Calculations on a (101) film of CdO (about 10 Å thick) with PBEsol yield a theoretical smallest direct gap of 0.940 eV.

Calculations on Li2MnBr2Cl2 in Pmm2 with LDA yield a magnetic moment of 0.71 μB per atom.

Calculations on As5PY6 in C2/m with r2SCAN yield a lattice constant a of 7.104 Å, a lattice constant b of 12.31 Å and a lattice constant c of 7.103 Å.

Calculations on a sheet of TlBr in Cmcm (1 layer) with HSE06 yield a theoretical band gap of 3.86 eV. Measurements on bulk TlBr (cubic, Pm-3m) find a band gap of 2.68 eV (298 K).

With r²SCAN+rVV10, we obtain for a Fe atom occupying an Ir lattice site (site 1 of 2) in Ir3NiSc4 in I4/mmm (on 1 of 12 sublattice sites) a density of states within about 0.4 eV of the Fermi level of 0.403 states/eV per atom.

With PBEsol, we obtain for a neutral Rh vacancy in Mg6PtRh in C2/m (32-atom host supercell) a mean outward shift of the defect site's first shell of neighbours of -0.045 Å and a largest shift of a host atom of 0.056 Å.

Calculations on S4TeZn5 in I-4 with MACE-MPA-0 (machine-learned potential) yield a shear modulus (Hill average) of 29.05 GPa, a Young's modulus (Hill average) of 75.32 GPa, an elastic constant C11 of 92.96 GPa, an elastic constant C12 of 41.73 GPa, an elastic constant C13 of 49.78 GPa and an elastic constant C33 of 86.36 GPa.

With HSE06, we obtain for the CuMg3Y3Zn2 (10-10) surface in P-62m (6.4 Å thick) (remark: doubtful: it includes the strain energy of another functional's geometry) a surface energy of 1.25 J/m².

Calculations on a (100) film of Fe2RhAu (about 8 Å thick ({110} on the underlying tetragonal axes), with Zn for the outermost Au) with PBEsol yield a theoretical band gap of 0.00 eV.

With HSE06, we obtain for Ba3CaO4 in Pm-3m (remark: doubtful: two programs disagree under PBEsol) an electron effective mass of 0.51 electron masses.

With SevenNet-l3i5 (machine-learned potential), we obtain for CoNi4Si10 in I4/m a volume of 13.2 Å³ per atom.

Calculations on a neutral Mn vacancy (4-fold site) in cubic LaMn7O12 (40-atom host supercell) with r2SCAN yield a density of states within about 0.4 eV of the Fermi level of 0.173 states/eV per atom, a spin polarisation near the Fermi level of 99.99 %, a net spin moment of the cell of 49 μB and a largest spin moment on one atom of 3.632 μB.